* rhombohedral Mg2MnWO6 (space group R3): r2SCAN+U D_calc 5.86 g cm⁻³, energy above the convex hull of competing phases 17 meV/atom
* cubic Li4CrCl6F (space group F-43m): r2SCAN+U D_calc 2.03 g cm⁻³, energy above the convex hull of competing phases 47 meV/atom